Ta (Im-3m), randomly distributed substitutional Mo on Ta sites, concentration of 6.0 per 100 host sites
functional: GGA-PBEsol
typical nearest-neighbour Mo–Mo separation: 3.56 angstrom
typical separation of Mo from its nearest Ta neighbour: 2.76 angstrom
typical nearest-neighbour Ta–Ta separation: 2.81 angstrom